Calculated properties

We ran r²SCAN+rVV10 on Nb2NiSe2S4 in C2/m and found that its unscreened Drude plasma energy is 2.27 eV, its lowest of the three principal unscreened plasma energies is 0.32 eV, its energy of the lowest plasmon mode is 21.18 eV, its fraction of incident sunlight absorbed by an opaque specimen is 63 %, its visible transmittance T_vis at a film thickness of 10 nm is 41 % and its width of the energy range where the principal components of Re ε differ in sign is 0.55 eV.
We ran DFT-r2SCAN on Hf₄PdAg in P4/mmm and found that its resistivity × MFP, worst axis is 36.3 ×10⁻¹⁶ Ω m².